Simulation summary

| Formula | Space group | System | Method | Remark | Result |
|---|---|---|---|---|---|
| Pt2MnGa | Fm-3m, No. 225 | on the lattice of Ni2MnGa | DFT-PBE | - | net spin moment 0.96 μB/atom |
| LiScSTe | Pmm2, No. 25 | -1% biaxial strain in the (001) plane | DFT-PBEsol | - | lattice parameter a 4.133 Å; b lattice parameter 4.917 Å; unit cell dimension c 4.220 Å; ρ 4.096 g/cc; average nearest-neighbor distance ⟨dNN⟩ 2.488 Å; shortest S–neighbor distance in the first coordination shell 2.404 Å |
| Mn3GaN | Pm-3m, No. 221 | - | DFT (r2SCAN) | doubtful; without LO-TO splitting | highest phonon wavenumber at q = 0 (without LO–TO splitting) 617 cm^-1 |
| hexagonal delafossite ScCuO2 | - | -0.8% biaxial strain in the (0001) plane | DFT-PBE | without LO-TO splitting | highest phonon wavenumber at q = 0 (without LO–TO splitting) 713 cm^-1 |
| Si2GeO6 | C222 | at 10 GPa | HSE06@PBE | - | theoretical electronic band gap 6.77 eV |
| GeBi4Te7 | P-3m1 | +0.5% biaxial strain in the (0001) plane | GFN1-xTB (tight binding) | - | E(ε) − E(0) 0.252 meV per atom; average in-plane normal stress (+ tensile, − compressive) 0.244 GPa |
| GaAlN2 | P3m1, No. 156 | - | optB88-vdW | doubtful: it includes the strain energy of another functional's geometry | energy difference ΔE with respect to the Cm phase 2.15 meV per atom |
| Pb2SSe | R-3m | - | DFT (r2SCAN) | doubtful: it includes the strain energy of another functional's geometry | enthalpy of formation -0.67 eV/atom |